Calculations on the gas-phase reaction SiMe2(OMe)2 → SiMe2(OMe) + OMe with a collision-limit estimate on ωB97M-V//PBE0-D3(BJ) (remark: not checked against measurements) yield a log10 of an upper bound on the high-pressure rate constant in s⁻¹ (200 °C) of -36.3, a log10 of an upper bound on the high-pressure rate constant in s⁻¹ (300 °C) of -26.6 and a log10 of an upper bound on the high-pressure rate constant in s⁻¹ (400 °C) of -19.7.
With TASK on r²SCAN geometries, we obtain for antimony-doped silicon (Fd-3m) with a substitutional dopant concentration of 3.9×10²⁰ cm⁻³ (0.781 at.%) (periodically doped with neutral impurities, r2SCAN cell parameters from before doping, excluding SOC) (remark: the same calculation in HSE06 missed its lab check) a theoretical change in the band gap on doping (between the host-like band edges) of -0.020 eV.
Calculations on an O atom (bonded to 1 In, 1 Ga and 1 Zn at 1.79 to 2.13 Å) in melt-quenched amorphous InGaZnO4 (quench rate 270 K/ps) (defect-free, melt-quenched sample 3) with DFT (r2SCAN) (remark: such values missed their lab check; a learned potential made the glass) yield a quadrupole coupling C_Q of ¹⁷O of 5.00 MHz and a field-gradient asymmetry η of 0.85.
With DFT (r2SCAN), we obtain for Mn-segregated Cu(111)/W(110) coincidence interface (solute coverage 1 atom per 1.11 nm², 10:8 coincidence cell, 5.3° rotation, W strained -0.3% and -2.3%) (remark: not checked against measurements; an idealized interface, with no sites tried inside the W; the conductor would break within itself first) a free-surface segregation energy from a substitutional site in bulk Cu (negative if bound) (solute on the Cu fracture surface) of -0.13 eV.
With r²SCAN+rVV10, we obtain for the removal of one surface atom as H2O(g) on reconstructed clean β-Ga2O3(010) surface after adsorption of 7.3 HCl molecules per nm² (simulation cell with a 1.37 nm² cross-section parallel to the surface) (remark: not checked against measurements; a rebuilt layer, which a real surface needn't reach; an upper bound) a removal energy (at the easiest site found, with any ligands taken from the surface) of 1.10 eV.
Calculations on the band of the bend of OH bonded to two Hf (the 2nd highest in wavenumber of 4 such; one mode per cell) at the reacting site after the step O-H* + Hf(OMe)4 → O-Hf(OMe)3* + MeOH on hydroxylated monoclinic HfO2(-111), with 2.3 terminal OH and 2.3 bridging OH per nm² (1.3 nm² cell) with r²SCAN+rVV10 (remark: not checked against measurements; the product may have lower forms) yield an infrared intensity (per cell, field normal to the surface) of 0.6 km/mol.
With hybrid DFT (HSE06), we obtain for substitutional Mo in diamond (C) (total magnetization (μB): 2 for q = 0, 1 for q = -1) a mass-weighted displacement ΔQ between the charge states (0/-1) of 0.18 amu^½ Å and a largest displacement of an atom between the charge states (0/-1) of 0.01 Å.
Calculations on the SiH2Br + H channel of gas-phase SiH3Br dissociation with B2GP-PLYP-D3(BJ)//ωB97X-D3(BJ) (remark: not checked against measurements) yield a bond dissociation energy at 0 K of 3.77 eV.
With rev-vdW-DF2//r²SCAN+rVV10, we obtain for the reaction Si-H* + ZrCl4 → Si-ZrCl3* + HCl (ligand exchange on a hydrogen-ended surface) on Si(100)-(2×1), with one H on each dimer atom (1.18 nm² cell) (remark: not checked against measurements) an adsorption energy before reaction (negative if bound) of -0.44 eV, a reaction energy (from the separated reactants to the separated products) of 1.32 eV, a reaction energy (from the separated reactants to the adsorbed products, before desorption) of 0.97 eV and a desorption energy of the gaseous product of 0.36 eV.
Calculations on the ligand transfer F* + SiHCl(CH3)2 → Cl* + SiHF(CH3)2, which hands Cl to a top Zr atom (originally bonded to 5 F and 3 O) on fluorinated m-ZrO2(-111) with 18.0 F/nm² (simulation cell with a 1.33 nm² cross-section parallel to the surface) with RPBE//r²SCAN+rVV10 (remark: r2SCAN+rVV10 missed its lab check on barriers; a lower path may exist; the starting site has a lower form; the surface is metastable, as it has a lower form) yield an activation barrier (from the adsorbed state) of 1.63 eV, a transition-state energy (relative to the separated reactants) of 2.05 eV and a reverse barrier (from the adsorbed products) of 0.22 eV.
Calculations on the reaction AlMe3 → AlMe2* + Me* (dissociative adsorption) on clean Rh(111) (cell cross-section 0.99 nm² parallel to the surface) with rev-vdW-DF2//r²SCAN+rVV10 (remark: r2SCAN+rVV10 missed its lab check on barriers; its electronic state is in doubt; r2SCAN+rVV10's magnetism here may be an artefact) yield an activation barrier (from the adsorbed state) of 0.00 eV, a transition-state energy (relative to the separated reactants) of -2.19 eV and a reverse barrier of 0.04 eV.
Calculations on N in an interstitial position in TiSi in Pnma with PBEsol + defect scattering theory (remark: not checked against measurements; only the initial slope, as a whole at.% may add far less) yield a residual resistivity in the dilute limit (averaged over directions) of 73.2 μΩ cm per at.%.
Calculations on Mo interstitial within a freestanding 2H-MoSe2 monolayer with hybrid DFT (HSE06) (remark: the same atoms are lower as another defect; such sites, shapes and spins missed their lab check) yield a net spin moment (charge +2) of 0.0 μB, a net spin moment (charge +1) of 1 μB and a net spin moment (charge 0) of 0.0 μB.
Calculations on antipolar orthorhombic (Pbca) HfO2 with Ce on 12.5% of the cation sites, with the dopants filling adjacent cation planes in turn, normal to the polar phase's a axis (Hf28Ce4O64 periodic cell, no epitaxial constraint, relaxed lattice) with DFT (PBEsol) (remark: not checked against measurements) yield an energy relative to the polar Pca21 phase of -10.9 meV per formula unit.
Calculations on the aqueous equilibrium [Cr(H2O)6]³⁺ + C3H4N2 ⇌ [Cr(C3H4N2)(H2O)5]³⁺ + H2O (ligand, in any protonation state: pyrazole) with PBE0-D3(BJ)/SMD//B3LYP-D4 with no outer waters (remark: the same calculation in ωB97M-V/SMD missed its lab check; the method's mean absolute error on like measurements is 8.8 log units) yield a log10 of the binding constant at 25 °C of 5.0.
With LAK on r²SCAN geometries, we obtain for an O atom (bonded to 2 In and 1 Ga; 3.91 Å from the defect) at interstitial H (charge -1; as a hydroxyl; nearest metals In at 2.4 Å, In at 2.5 Å, In at 2.6 Å, Ga at 2.8 Å and In at 3.1 Å) in a-InGaO (In:Ga = 2:1) (remark: such values missed their lab check; a learned potential made the glass; the structure isn't a minimum in HSE06; it may ionize in a larger cell; metals trap two of the electrons, and in HSE06 such forms are almost never as stable as charge +1) a quadrupole coupling C_Q of ¹⁷O of 4.56 MHz.